First-principles data

DFT (r2SCAN) run on hexagonal aluminium nitride in No. 186, Co replacing Al at a screw-type threading dislocation with a c-type Burgers vector, Burgers vector b = [0001], ξ ∥ [0001], most stable core structure found, defect spacing of 10.0 Å along the dislocation line finished: d_min(Co–X) in bulk, X = any neighboring atom, charge state -1 = 2.01 Å, Löwdin atomic charge on Co in the bulk (q = -1) = 1.23 e, m_Hirshfeld(Co) in the bulk, q = -1 = 2.48 Bohr magnetons